DFT results

When the reaction Mg-O + NH3 → Mg-NH2 + H-O of one molecule with one Mg-O bond in amorphous MgSiO3 (at one 1.97 Å bond picked for a low transition state, with the attacked Mg bonded to 4 O, and the leaving O to 1 Si and 2 Mg at angles of 91° and 141° to the bond, at the transition state) is calculated with r²SCAN+rVV10 (remark: a learned potential made the glass; other bonds change too; the attacked bond doesn't fully break), the atoms-in-molecules (AIM) charge on the Mg undergoing attack is 1.68 e, the net Bader charge on the departing O is -1.43 e, the QTAIM charge of the molecule's N atom is -1.59 e and the net atomic charge of the transferred H from Bader analysis is 0.57 e.